{"formula": "ScInS3", "sg": "Cmc21", "case": "V on Sc's site, in the growth that favours it most", "xc": "r2SCAN+rVV10 with HSE06 band edges", "energy of formation for net charge +2 with the electron chemical potential at the VBM [eV]": 0.36, "energy of formation for net charge +1 with the electron chemical potential at the VBM [eV]": 0.16, "energy of formation for net charge 0 with the electron chemical potential at the VBM [eV]": 0.45, "energy of formation for net charge -1 with the electron chemical potential at the VBM [eV]": 1.92, "energy of formation for net charge -2 with the electron chemical potential at the VBM [eV]": 4.92}
{"formula": "cubic Sr6TiO8", "sg": "Fm-3m, No. 225", "case": "interstitial Sr, in the growth regime where the defect forms most readily", "xc": "r2SCAN with HSE06 band edges", "remark": "further charges may be stable", "energy of formation for net charge +2 with the electron chemical potential at the VBM [eV]": -7.58, "energy of formation for net charge +1 with the electron chemical potential at the VBM [eV]": -4.18}
{"formula": "orthorhombic BeSiAsP", "sg": "I212121, No. 24", "case": "As on the P site, in the growth regime where the defect forms most readily", "xc": "r2SCAN with HSE06 band edges", "energy of formation for net charge 0 with the electron chemical potential at the VBM [eV]": 0.03}
{"formula": "rhombohedral Ba3Sc4O9", "sg": "R-3m, No. 166", "case": "Sc vacancy defect, growth environment most conducive to this defect, lattice site 6c (0, 0, 0.28)", "xc": "r2SCAN with HSE06 band edges", "remark": "further charges may be stable", "energy of formation for net charge -3 with the electron chemical potential at the VBM [eV]": 8.57}